First-principles data

According to transition-state theory with Eckart tunneling on ωB97M-V//ωB97X-D3(BJ), the homogeneous gas-phase protolytic reaction between MoCl2I3 and HI producing MoClI4 and HCl (remark: this method missed its lab check on rates) has a log10 rate constant (cm3 molecule-1 s-1, 100 °C, high-P limit) of -21.2, a log10 rate constant (cm3 molecule-1 s-1, 200 °C, high-P limit) of -19.7, a log10 rate constant (cm3 molecule-1 s-1, 300 °C, high-P limit) of -18.8 and a log10 rate constant (cm3 molecule-1 s-1, 400 °C, high-P limit) of -18.0.
At the r2SCAN ΔSCF on r2SCAN+rVV10 geometries level, a Cl atom (in Cl3W; bonded to W, and to Al of the surface; one of 3 alike) of the adsorbed product of the step WCl4* → WCl3* + Cl* (earlier: WCl5 dissociates at its bond to Cl) on adsorbate-free Al(111) (0.91 nm⁻² coverage) (remark: its lab check passed, but had no case like this; the product may have lower forms) shows a binding energy of the Cl 2p3/2 photoemission line (zero at the Fermi level, calibrated using one measured line) of 198.97 eV.
At the DFT-HSE06 level, gallium-site calcium neighboring gallium-site zirconium in monoclinic Ga2O3 (charge +1, spin 1/2, on the Ga site with 6 O at a mean 2.00 Å and the Ga site with 6 O at a mean 2.00 Å, about C1 symmetry, nucleus: O with 3 Ga at 1.86 to 1.95 Å, 2.74 Å from the atom with the most spin) shows an a_iso(¹⁷O) of -8.91 MHz, an anisotropic ¹⁷O hyperfine coupling constant b (A∥ = a + 2b) of -7.95 MHz, a ¹⁷O C_Q of 6.73 MHz, an electric field gradient asymmetry parameter of 0.14, an atomic spin population (Voronoi partitioning) of 0.043 electrons and a local s-channel spin population (PAW-sphere projection) of 0.001 electrons.
According to DFT-r2SCAN, a Ge dangling bond backed by two Si and one Ge near the interface of SiO2 on relaxed Si0.25Ge0.75(001) (0.9 Å into the Si0.25Ge0.75 from interface 1, total charge 0, reaction: Ge-H → bare Ge + H on a nearby anion) (remark: one path at one site in one model; the same calculation in HSE06 missed its lab check) has a forward activation energy of 2.08 eV, an activation energy for the reverse reaction, E_a,r of 0.15 eV and an E_FS − E_IS of 1.94 eV.